{"compound": "W₃GeSi₅", "space_group": "I4mm", "method": "r2SCAN meta-GGA", "ΔEf [eV/atom]": -0.23}
{"compound": "Rb₃Sb₇", "space_group": "R3m", "method": "r2SCAN+rVV10", "ΔEf [eV/atom]": -0.31}